Calculated properties

With HSE06 on r2SCAN geometries, we obtain for an In atom (neighbours O at 2.03, 2.10, 2.11 and 2.17 Å; nearest metal Zn at 2.95 Å; 2.18 Å from the defect) at an O vacancy (charge +1; the missing O was bonded to 3 In; nearest metals In at 2.2 Å, In at 2.3 Å, In at 3.0 Å, Zn at 3.2 Å and In at 3.7 Å) in low-density amorphous InGaZnO4 (4.75 g/cm³) (remark: not checked against measurements; a learned potential made the glass; this method's Ga and In couplings were 30 to 70% too small in two measured radicals; the isotropic part lacks core polarization; this form is never the stable one in HSE06) a ¹¹⁵In hyperfine tensor average (Axx + Ayy + Azz)/3 of 1588 MHz, a ¹¹⁵In hyperfine coupling tensor principal component (smallest in magnitude) of 1553 MHz, a principal hyperfine parameter Aii of ¹¹⁵In (second largest in magnitude) of 1554 MHz and a principal ¹¹⁵In hyperfine coupling constant of greatest magnitude of 1658 MHz. Calculations on an In atom (neighbours O at 2.05, 2.06, 2.07 and 2.10 Å; nearest metal Ga at 3.16 Å; 2.16 Å from the defect) at an O vacancy (charge +1; the missing O was bonded to 2 In and 2 Zn; nearest metals In at 2.0 Å, Zn at 2.1 Å, In at 2.2 Å, Zn at 2.6 Å and Ga at 3.6 Å) in non-crystalline In–Ga–Zn oxide with [In]:[Ga]:[Zn] = 5:1:6 with HSE06 on r2SCAN geometries (remark: not checked against measurements; a learned potential made the glass; this method's Ga and In couplings were 30 to 70% too small in two measured radicals; the isotropic part lacks core polarization; this form is never the stable one in HSE06) yield a ¹¹⁵In hyperfine tensor average (Axx + Ayy + Azz)/3 of 266 MHz, a ¹¹⁵In hyperfine coupling tensor principal component (smallest in magnitude) of 255 MHz, a principal hyperfine parameter Aii of ¹¹⁵In (second largest in magnitude) of 256 MHz and a principal ¹¹⁵In hyperfine coupling constant of greatest magnitude of 286 MHz. With r2SCAN meta-GGA, we obtain for the metal with the most spin at an O vacancy holding one H (charge 0; with one electron trapped on metals) in non-crystalline In–Ga–Zn oxide with [In]:[Ga]:[Zn] = 1:2:1 (remark: not checked against measurements; a learned potential made the glass; this method's Ga and In couplings were 30 to 70% too small in two measured radicals; the isotropic part lacks core polarization; such forms are almost never the stable ones; some sites may ionize in a larger cell) an isotropic ¹¹⁵In hyperfine coupling (mean over 8 sites where that is In) of 4769 MHz, a Fermi-contact term of the ¹¹⁵In hyperfine interaction (lowest value among 8 sites where that atom is In) of 2163 MHz, an A_iso(¹¹⁵In) (max. of 8 sites where that metal is In) of 8107 MHz, a scatter (1σ) of the isotropic ¹¹⁵In hyperfine coupling (over 8 sites where that is In) of 2490 MHz, an isotropic ⁶⁹Ga hyperfine coupling (mean over 5 sites where that is Ga) of 1527 MHz and an isotropic ⁶⁹Ga hyperfine coupling (lowest of 5 sites where that is Ga) of 1057 MHz. With LAK on r2SCAN geometries, we obtain for an In atom (neighbours O at 2.10, 2.17, 2.21, 2.23, 2.28 and 2.31 Å; H at 2.30 Å; nearest metal Zn at 3.03 Å; 2.3 Å from the defect) at interstitial H (charge 0; as H on metal; nearest metals Zn at 1.7 Å, Zn at 1.8 Å, In at 2.3 Å, In at 2.7 Å and Zn at 3.5 Å) in amorphous In-Zn oxide (In:Zn = 1:2) (remark: a learned potential made the glass; the isotropic part lacks core polarization; this form is never the stable one in HSE06) a ¹¹⁵In hyperfine tensor average (Axx + Ayy + Azz)/3 of -79.0 MHz, a ¹¹⁵In hyperfine coupling tensor principal component (smallest in magnitude) of -75.0 MHz, a principal hyperfine parameter Aii of ¹¹⁵In (second largest in magnitude) of -81.0 MHz and a principal ¹¹⁵In hyperfine coupling constant of greatest magnitude of -83.0 MHz. Calculations on an In atom (neighbours O at 2.02, 2.06, 2.15 and 2.17 Å; H at 2.40 Å; nearest metal In at 3.20 Å; 2.4 Å from the defect) at an O vacancy holding one H (charge 0; as H on metal; the missing O was bonded to 2 In, 1 Ga and 1 Zn; nearest metals Ga at 1.9 Å, In at 2.4 Å, Zn at 2.5 Å, In at 2.6 Å and In at 3.6 Å) in non-crystalline In–Ga–Zn oxide with [In]:[Ga]:[Zn] = 3:2:1 with LAK on r2SCAN geometries (remark: not checked against measurements; a learned potential made the glass; it may ionize in a larger cell; the isotropic part lacks core polarization; this form is never the stable one in HSE06) yield a ¹¹⁵In hyperfine tensor average (Axx + Ayy + Azz)/3 of 39.9 MHz, a ¹¹⁵In hyperfine coupling tensor principal component (smallest in magnitude) of 32.8 MHz, a principal hyperfine parameter Aii of ¹¹⁵In (second largest in magnitude) of 33.9 MHz and a principal ¹¹⁵In hyperfine coupling constant of greatest magnitude of 53.0 MHz. With LAK on r2SCAN geometries, we obtain for an In atom (neighbours O at 2.07, 2.09, 2.10, 2.19, 2.27 and 2.52 Å; nearest metal Zn at 3.03 Å; 4.99 Å from the defect) at an O vacancy (charge +1; the missing O was bonded to 1 In, 1 Ga and 2 Zn; nearest metals Ga at 1.7 Å, Zn at 2.3 Å, In at 2.4 Å, Zn at 2.5 Å and Zn at 3.3 Å) in amorphous In-Ga-Zn oxide (In:Ga:Zn = 4:1:1) (remark: not checked against measurements; a learned potential made the glass; it may ionize in a larger cell; the isotropic part lacks core polarization; this form is never the stable one in HSE06) a ¹¹⁵In hyperfine tensor average (Axx + Ayy + Azz)/3 of 130 MHz, a ¹¹⁵In hyperfine coupling tensor principal component (smallest in magnitude) of 126 MHz, a principal hyperfine parameter Aii of ¹¹⁵In (second largest in magnitude) of 126 MHz and a principal ¹¹⁵In hyperfine coupling constant of greatest magnitude of 137 MHz. With r2SCAN meta-GGA, we obtain for an In atom (neighbours O at 2.07, 2.10 and 2.14 Å; nearest metal Zn at 2.90 Å; 1.77 Å from the defect) with the most spin in its sphere at an O vacancy (charge +1; the missing O was bonded to 2 In and 2 Zn; nearest metals In at 1.8 Å, Zn at 2.3 Å, Zn at 2.6 Å, In at 2.6 Å and Zn at 3.3 Å) in amorphous In-Zn oxide (In:Zn = 2:1) (remark: not checked against measurements; a learned potential made the glass; it may ionize in a larger cell; this method's Ga and In couplings were 30 to 70% too small in two measured radicals; the isotropic part lacks core polarization; this form is never the stable one in HSE06) a ¹¹⁵In hyperfine tensor average (Axx + Ayy + Azz)/3 of 4116 MHz, a ¹¹⁵In hyperfine coupling tensor principal component (smallest in magnitude) of 4033 MHz, a principal hyperfine parameter Aii of ¹¹⁵In (second largest in magnitude) of 4037 MHz and a principal ¹¹⁵In hyperfine coupling constant of greatest magnitude of 4277 MHz. With r2SCAN meta-GGA, we obtain for an In atom (neighbours O at 2.13, 2.20, 2.21, 2.23, 2.23 and 2.25 Å; nearest metal Zn at 3.08 Å; 4.31 Å from the defect) at interstitial H (charge 0; as H on metal; nearest metals Zn at 1.7 Å, In at 2.5 Å, Ga at 2.6 Å, In at 2.7 Å and In at 2.7 Å) in non-crystalline In–Ga–Zn oxide with [In]:[Ga]:[Zn] = 2:1:1 (remark: a learned potential made the glass; this method's Ga and In couplings were 30 to 70% too small in two measured radicals; the isotropic part lacks core polarization; this form is never the stable one in HSE06) a ¹¹⁵In hyperfine tensor average (Axx + Ayy + Azz)/3 of -48.2 MHz, a ¹¹⁵In hyperfine coupling tensor principal component (smallest in magnitude) of -45.5 MHz, a principal hyperfine parameter Aii of ¹¹⁵In (second largest in magnitude) of -49.1 MHz and a principal ¹¹⁵In hyperfine coupling constant of greatest magnitude of -49.9 MHz. Calculations on an In atom (neighbours O at 2.10, 2.14, 2.16, 2.20, 2.38 and 2.47 Å; nearest metal In at 3.17 Å; 4.55 Å from the defect) at an O vacancy (charge +1; the missing O was bonded to 1 In and 2 Ga; nearest metals Ga at 1.7 Å, In at 2.1 Å, Ga at 2.4 Å, Ga at 2.7 Å and Ga at 3.5 Å) in amorphous indium-gallium oxide (3:1 In:Ga) with HSE06 on r2SCAN geometries (remark: not checked against measurements; a learned potential made the glass; this method's Ga and In couplings were 30 to 70% too small in two measured radicals; the isotropic part lacks core polarization; this form is never the stable one in HSE06) yield a ¹¹⁵In hyperfine tensor average (Axx + Ayy + Azz)/3 of 65.8 MHz, a ¹¹⁵In hyperfine coupling tensor principal component (smallest in magnitude) of 63.1 MHz, a principal hyperfine parameter Aii of ¹¹⁵In (second largest in magnitude) of 63.3 MHz and a principal ¹¹⁵In hyperfine coupling constant of greatest magnitude of 70.9 MHz. Calculations on an In atom (neighbours O at 2.03, 2.16, 2.18 and 2.27 Å; nearest metal Zn at 2.80 Å; 1.98 Å from the defect) with the most spin in its sphere at an O vacancy (charge +1; the missing O was bonded to 1 In and 2 Zn; nearest metals Zn at 1.5 Å, In at 2.0 Å, Zn at 2.6 Å, Zn at 3.3 Å and Zn at 3.4 Å) in non-crystalline In–Ga–Zn oxide with [In]:[Ga]:[Zn] = 2:1:3 with HSE06 on r2SCAN geometries (remark: not checked against measurements; a learned potential made the glass; it may ionize in a larger cell; this method's Ga and In couplings were 30 to 70% too small in two measured radicals; the isotropic part lacks core polarization; this form is never the stable one in HSE06) yield a ¹¹⁵In hyperfine tensor average (Axx + Ayy + Azz)/3 of 2306 MHz, a ¹¹⁵In hyperfine coupling tensor principal component (smallest in magnitude) of 2242 MHz, a principal hyperfine parameter Aii of ¹¹⁵In (second largest in magnitude) of 2247 MHz and a principal ¹¹⁵In hyperfine coupling constant of greatest magnitude of 2428 MHz. Calculations on an In atom (neighbours O at 2.13, 2.13, 2.20, 2.21, 2.21 and 2.38 Å; nearest metal Zn at 2.94 Å; 4.74 Å from the defect) at an O vacancy (charge +1; the missing O was bonded to 1 Ga and 2 Zn; nearest metals Ga at 1.8 Å, Zn at 2.0 Å, Zn at 2.4 Å, Zn at 3.5 Å and Zn at 3.7 Å) in amorphous In-Ga-Zn oxide (In:Ga:Zn = 1:1:2) with r2SCAN meta-GGA (remark: not checked against measurements; a learned potential made the glass; this method's Ga and In couplings were 30 to 70% too small in two measured radicals; the isotropic part lacks core polarization; this form is never the stable one in HSE06) yield a ¹¹⁵In hyperfine tensor average (Axx + Ayy + Azz)/3 of 87.9 MHz, a ¹¹⁵In hyperfine coupling tensor principal component (smallest in magnitude) of 83.8 MHz, a principal hyperfine parameter Aii of ¹¹⁵In (second largest in magnitude) of 84.3 MHz and a principal ¹¹⁵In hyperfine coupling constant of greatest magnitude of 95.5 MHz. Calculations on an In atom (neighbours O at 2.08, 2.08, 2.11 and 2.14 Å; H at 1.97 Å; nearest metal In at 3.00 Å; 1.97 Å from the defect) at interstitial H (charge 0; as H on metal; nearest metals Zn at 1.9 Å, In at 2.0 Å, Ga at 2.6 Å, In at 2.9 Å and Zn at 3.0 Å) in non-crystalline In–Ga–Zn oxide with [In]:[Ga]:[Zn] = 3:1:2 with LAK on r2SCAN geometries (remark: a learned potential made the glass; the structure isn't a minimum in HSE06; the isotropic part lacks core polarization; this form is never the stable one in HSE06) yield a ¹¹⁵In hyperfine tensor average (Axx + Ayy + Azz)/3 of -203 MHz, a ¹¹⁵In hyperfine coupling tensor principal component (smallest in magnitude) of -164 MHz, a principal hyperfine parameter Aii of ¹¹⁵In (second largest in magnitude) of -214 MHz and a principal ¹¹⁵In hyperfine coupling constant of greatest magnitude of -230 MHz. Calculations on an In atom (neighbours O at 2.07, 2.13, 2.13 and 2.18 Å; nearest metal Ga at 2.95 Å; 1.92 Å from the defect) at an O vacancy (charge +1; the missing O was bonded to 2 In and 1 Ga; nearest metals Ga at 1.7 Å, In at 1.9 Å, In at 2.7 Å, Ga at 3.1 Å and Ga at 3.2 Å) in amorphous indium-gallium oxide (1:1 In:Ga) with HSE06 on r2SCAN geometries (remark: not checked against measurements; a learned potential made the glass; this method's Ga and In couplings were 30 to 70% too small in two measured radicals; the isotropic part lacks core polarization; this form is never the stable one in HSE06) yield a ¹¹⁵In hyperfine tensor average (Axx + Ayy + Azz)/3 of 1390 MHz, a ¹¹⁵In hyperfine coupling tensor principal component (smallest in magnitude) of 1329 MHz, a principal hyperfine parameter Aii of ¹¹⁵In (second largest in magnitude) of 1330 MHz and a principal ¹¹⁵In hyperfine coupling constant of greatest magnitude of 1510 MHz. Calculations on an In atom (neighbours O at 2.09, 2.11, 2.15 and 2.21 Å; nearest metal In at 3.15 Å; 2.01 Å from the defect) with the most spin in its sphere at an O vacancy holding one H (charge 0; as H on metal; the missing O was bonded to 2 In, 1 Ga and 1 Zn; nearest metals In at 2.0 Å, In at 2.1 Å, In at 2.5 Å, Zn at 2.6 Å and Ga at 3.2 Å) in non-crystalline In–Ga–Zn oxide with [In]:[Ga]:[Zn] = 3:1:1 with HSE06 on r2SCAN geometries (remark: not checked against measurements; a learned potential made the glass; this method's Ga and In couplings were 30 to 70% too small in two measured radicals; the isotropic part lacks core polarization; this form is never the stable one in HSE06) yield a ¹¹⁵In hyperfine tensor average (Axx + Ayy + Azz)/3 of 2507 MHz, a ¹¹⁵In hyperfine coupling tensor principal component (smallest in magnitude) of 2433 MHz, a principal hyperfine parameter Aii of ¹¹⁵In (second largest in magnitude) of 2436 MHz and a principal ¹¹⁵In hyperfine coupling constant of greatest magnitude of 2652 MHz. With r2SCAN meta-GGA, we obtain for an In atom (neighbours O at 2.11, 2.15, 2.16, 2.16 and 2.26 Å; nearest metal Zn at 3.06 Å; 4.22 Å from the defect) at interstitial H (charge 0; as H on metal; nearest metals Zn at 1.8 Å, Zn at 1.8 Å, Zn at 2.4 Å, Zn at 3.0 Å and Zn at 3.1 Å) in amorphous In-Zn oxide (In:Zn = 1:3) (remark: a learned potential made the glass; the structure isn't a minimum in HSE06; this method's Ga and In couplings were 30 to 70% too small in two measured radicals; the isotropic part lacks core polarization; this form is never the stable one in HSE06) a ¹¹⁵In hyperfine tensor average (Axx + Ayy + Azz)/3 of -52.1 MHz, a ¹¹⁵In hyperfine coupling tensor principal component (smallest in magnitude) of -49.2 MHz, a principal hyperfine parameter Aii of ¹¹⁵In (second largest in magnitude) of -53.2 MHz and a principal ¹¹⁵In hyperfine coupling constant of greatest magnitude of -53.8 MHz. Calculations on an In atom (neighbours O at 2.08, 2.20, 2.25, 2.32, 2.33 and 2.34 Å; nearest metal Ga at 3.04 Å; 4.57 Å from the defect) at an O vacancy (charge +1; the missing O was bonded to 2 In and 2 Ga; nearest metals Ga at 1.9 Å, In at 2.3 Å, Ga at 2.5 Å, In at 2.8 Å and In at 3.6 Å) in non-crystalline In–Ga–Zn oxide with [In]:[Ga]:[Zn] = 2:3:1 with HSE06 on r2SCAN geometries (remark: not checked against measurements; a learned potential made the glass; it may ionize in a larger cell; this method's Ga and In couplings were 30 to 70% too small in two measured radicals; the isotropic part lacks core polarization; this form is never the stable one in HSE06) yield a ¹¹⁵In hyperfine tensor average (Axx + Ayy + Azz)/3 of 60.7 MHz, a ¹¹⁵In hyperfine coupling tensor principal component (smallest in magnitude) of 59.9 MHz, a principal hyperfine parameter Aii of ¹¹⁵In (second largest in magnitude) of 60.0 MHz and a principal ¹¹⁵In hyperfine coupling constant of greatest magnitude of 62.3 MHz. With HSE06 on r2SCAN geometries, we obtain for an In atom (neighbours O at 2.12, 2.13, 2.15, 2.19 and 2.37 Å; nearest metal In at 3.38 Å; 2.23 Å from the defect) at an O vacancy (charge +1; the missing O was bonded to 3 In; nearest metals In at 1.7 Å, In at 2.2 Å, In at 2.3 Å, In at 3.2 Å and In at 3.6 Å) in non-crystalline In–Ga–Zn oxide with [In]:[Ga]:[Zn] = 10:1:1 (remark: not checked against measurements; a learned potential made the glass; this method's Ga and In couplings were 30 to 70% too small in two measured radicals; the isotropic part lacks core polarization; this form is never the stable one in HSE06) a ¹¹⁵In hyperfine tensor average (Axx + Ayy + Azz)/3 of 237 MHz, a ¹¹⁵In hyperfine coupling tensor principal component (smallest in magnitude) of 219 MHz, a principal hyperfine parameter Aii of ¹¹⁵In (second largest in magnitude) of 220 MHz and a principal ¹¹⁵In hyperfine coupling constant of greatest magnitude of 273 MHz. Calculations on an In atom (neighbours O at 2.16, 2.20, 2.21 and 2.21 Å; nearest metal Zn at 3.07 Å; 1.97 Å from the defect) with the most spin in its sphere at an O vacancy (charge +1; the missing O was bonded to 3 In and 1 Zn; nearest metals In at 2.0 Å, Zn at 2.1 Å, In at 2.2 Å, In at 2.6 Å and Zn at 3.6 Å) in non-crystalline In–Ga–Zn oxide with [In]:[Ga]:[Zn] = 2:1:2 with LAK on r2SCAN geometries (remark: not checked against measurements; a learned potential made the glass; the isotropic part lacks core polarization; this form is never the stable one in HSE06) yield a ¹¹⁵In hyperfine tensor average (Axx + Ayy + Azz)/3 of 3584 MHz, a ¹¹⁵In hyperfine coupling tensor principal component (smallest in magnitude) of 3489 MHz, a principal hyperfine parameter Aii of ¹¹⁵In (second largest in magnitude) of 3490 MHz and a principal ¹¹⁵In hyperfine coupling constant of greatest magnitude of 3774 MHz. With LAK on r2SCAN geometries, we obtain for an In atom (neighbours O at 2.08, 2.09, 2.14, 2.19 and 2.43 Å; nearest metal Ga at 3.33 Å; 3.09 Å from the defect) at interstitial H (charge 0; as H on metal; nearest metals Ga at 2.1 Å, Ga at 2.2 Å, Ga at 2.9 Å, Ga at 2.9 Å and In at 3.1 Å) in amorphous indium-gallium oxide (1:5 In:Ga) (remark: a learned potential made the glass; the structure isn't a minimum in HSE06; the isotropic part lacks core polarization; this form is never the stable one in HSE06) a ¹¹⁵In hyperfine tensor average (Axx + Ayy + Azz)/3 of -51.1 MHz, a ¹¹⁵In hyperfine coupling tensor principal component (smallest in magnitude) of -49.2 MHz, a principal hyperfine parameter Aii of ¹¹⁵In (second largest in magnitude) of -49.5 MHz and a principal ¹¹⁵In hyperfine coupling constant of greatest magnitude of -54.6 MHz. With HSE06 on r2SCAN geometries, we obtain for an In atom (neighbours O at 2.09, 2.10, 2.20 and 2.25 Å; nearest metal In at 3.17 Å; 2.09 Å from the defect) with the most spin in its sphere at an O vacancy (charge +1; the missing O was bonded to 3 In; nearest metals In at 2.1 Å, In at 2.5 Å, In at 2.6 Å, In at 3.1 Å and In at 3.3 Å) in amorphous indium-zinc oxide (5:1 In:Zn) (remark: not checked against measurements; a learned potential made the glass; it may ionize in a larger cell; this method's Ga and In couplings were 30 to 70% too small in two measured radicals; the isotropic part lacks core polarization; this form is never the stable one in HSE06) a ¹¹⁵In hyperfine tensor average (Axx + Ayy + Azz)/3 of 3795 MHz, a ¹¹⁵In hyperfine coupling tensor principal component (smallest in magnitude) of 3732 MHz, a principal hyperfine parameter Aii of ¹¹⁵In (second largest in magnitude) of 3742 MHz and a principal ¹¹⁵In hyperfine coupling constant of greatest magnitude of 3910 MHz. Calculations on an In atom (neighbours O at 2.12, 2.13, 2.14 and 2.16 Å; nearest metal Zn at 2.77 Å; 2.59 Å from the defect) at an O vacancy holding one H (charge 0; as H on metal; the missing O was bonded to 1 In, 1 Ga and 2 Zn; nearest metals Ga at 1.6 Å, Zn at 1.9 Å, In at 2.6 Å, Zn at 2.6 Å and Zn at 3.6 Å) in amorphous In-Ga-Zn oxide (In:Ga:Zn = 1:3:2) with HSE06 on r2SCAN geometries (remark: not checked against measurements; a learned potential made the glass; it may ionize in a larger cell; this method's Ga and In couplings were 30 to 70% too small in two measured radicals; the isotropic part lacks core polarization; this form is never the stable one in HSE06) yield a ¹¹⁵In hyperfine tensor average (Axx + Ayy + Azz)/3 of 2139 MHz, a ¹¹⁵In hyperfine coupling tensor principal component (smallest in magnitude) of 2073 MHz, a principal hyperfine parameter Aii of ¹¹⁵In (second largest in magnitude) of 2078 MHz and a principal ¹¹⁵In hyperfine coupling constant of greatest magnitude of 2266 MHz. Calculations on an In atom (neighbours O at 2.06, 2.11, 2.14, 2.19, 2.23 and 2.49 Å; nearest metal Ga at 3.07 Å; 3.96 Å from the defect) at an O vacancy (charge +1; the missing O was bonded to 2 Ga; nearest metals Ga at 1.9 Å, Ga at 2.4 Å, Zn at 2.7 Å, Ga at 2.9 Å and Zn at 3.0 Å) in non-crystalline In–Ga–Zn oxide with [In]:[Ga]:[Zn] = 1:4:1 with HSE06 on r2SCAN geometries (remark: not checked against measurements; a learned potential made the glass; this method's Ga and In couplings were 30 to 70% too small in two measured radicals; the isotropic part lacks core polarization; this form is never the stable one in HSE06) yield a ¹¹⁵In hyperfine tensor average (Axx + Ayy + Azz)/3 of 80.9 MHz, a ¹¹⁵In hyperfine coupling tensor principal component (smallest in magnitude) of 79.7 MHz, a principal hyperfine parameter Aii of ¹¹⁵In (second largest in magnitude) of 79.8 MHz and a principal ¹¹⁵In hyperfine coupling constant of greatest magnitude of 83.3 MHz. Calculations on an In atom (neighbours O at 2.09, 2.12, 2.16, 2.23 and 2.24 Å; nearest metal Ga at 3.16 Å; 4.3 Å from the defect) at an O vacancy (charge +1; the missing O was bonded to 1 In and 2 Ga; nearest metals Ga at 1.8 Å, Ga at 2.1 Å, In at 2.3 Å, In at 3.1 Å and In at 3.5 Å) in amorphous indium-gallium oxide (2:1 In:Ga) with r2SCAN meta-GGA (remark: not checked against measurements; a learned potential made the glass; it may ionize in a larger cell; this method's Ga and In couplings were 30 to 70% too small in two measured radicals; the isotropic part lacks core polarization; this form is never the stable one in HSE06) yield a ¹¹⁵In hyperfine tensor average (Axx + Ayy + Azz)/3 of 108 MHz, a ¹¹⁵In hyperfine coupling tensor principal component (smallest in magnitude) of 107 MHz, a principal hyperfine parameter Aii of ¹¹⁵In (second largest in magnitude) of 108 MHz and a principal ¹¹⁵In hyperfine coupling constant of greatest magnitude of 110 MHz.